Simulation summary

formula, space group, method, "⟨d_NN⟩ (Y site, 4-fold coordination) [angstrom]"
YGa2AlN4, Pm, GGA-PBE, 2.207